Computed values

When gaseous TiF⁻ (triplet, anion of: titanium monofluoride) is calculated with B2GP-PLYP-D3(BJ)//ωB97X-D3(BJ) (remark: the singlet is spin-contaminated, so the true gap is probably about twice this), the E(singlet) − E(triplet) is 0.44 eV.
When gaseous MoCpCl(CO) (name: carbonylchloro(cyclopentadienyl)molybdenum) is calculated with ωB97M-V//ωB97X-D3(BJ) (remark: the singlet is spin-contaminated, so the true gap is probably about twice this), the E(singlet) − E(triplet) is 0.19 eV.
When gaseous Ir(OMe) (name: methoxoiridium) is calculated with B2GP-PLYP-D3(BJ)//ωB97X-D3(BJ) (remark: the singlet is spin-contaminated, so the true gap is probably about twice this), the E(singlet) − E(triplet) is 0.28 eV.
When gaseous Mo(CO)(PF3) (name: carbonyl(trifluorophosphine)molybdenum) is calculated with ωB97M-V//ωB97X-D3(BJ) (remark: the singlet is spin-contaminated, so the true gap may differ much; a ground state's spin is unsure), the E(singlet) − E(triplet) is 0.09 eV.